First-principles data

Within r2SCAN+rVV10, the (0 0 1) face of PrAg2Sn2 intermetallic (I4/mmm, tetragonal) is found to have an E_vac − EF of 4.07 eV.

The (0 0 1) face of ZrMoGe (zirconium molybdenum germanide) (Pnma, orthorhombic) was studied in r²SCAN, where its E_vac − EF equals 4.15 eV.